Calculated properties

first-order saddle point on the gas-phase potential energy surface for HfI4 + Si(OCH3)(OSiH3)3 → Hf(CH3O)I3 + SiI(OSiH3)3, singlet path; second reactant: a molecular model of a methoxy group; surface modeled: silica by ωB97X-D3(BJ) (remark: another of the model's groups binds in the highest saddle, which may lie too low) -> Hf-I distance (breaking bond) 2.95 Å, Hf-I Mayer bond order (breaking bond) 0.59, Si-O distance (breaking bond) 1.76 Å, Si-O Mayer bond order (breaking bond) 0.80, Hf-O distance (forming bond) 2.17 Å, Hf-O Mayer bond order (forming bond) 0.49
activated complex in the gas-phase reaction between HfI4 and cyclic NHSiH2NHSiH2 yielding Hf(NHSiH2NHSiH2I)I3, singlet path; second reactant: a molecular model of a silazane ring of two Si; surface modeled: silicon nitride by ωB97X-D3(BJ) -> Hf-I distance (breaking bond) 2.82 Å, Hf-I Mayer bond order (breaking bond) 0.76, Si-N distance (breaking bond) 1.94 Å, Si-N Mayer bond order (breaking bond) 0.71, Hf-N distance (forming bond) 2.20 Å, Hf-N Mayer bond order (forming bond) 0.61
the transition state of the gas-phase reaction HfI4 + SiF(OH)(OSiH3)2 → Hf(OSiF(OSiH3)2)I3 + HI, singlet path; second reactant: a molecular model of a silanol beside a fluoride; surface modeled: silica by ωB97X-D3(BJ) (remark: another of the model's groups binds in the highest saddle, which may lie too low) -> Hf-I distance (breaking bond) 3.01 Å, Hf-I Mayer bond order (breaking bond) 0.54, H-O distance (breaking bond) 1.46 Å, H-O Mayer bond order (breaking bond) 0.18, Hf-O distance (forming bond) 2.12 Å, Hf-O Mayer bond order (forming bond) 0.65
gaseous HfI(NMe2), name: (dimethylamido)iodohafnium by ωB97X-D3(BJ) -> Hf-I distance 2.667 Å, Hf-N distance 1.988 Å, I-Hf-N angle 137 degrees